Computed values

Q: What does r²SCAN give for Mo at an interstitial site (Mo_i) in rhombohedral LiNbO3 in R3c, rhombohedral?
A: The shortest Mo–O separation, defect charge 0 is 2.11 Å.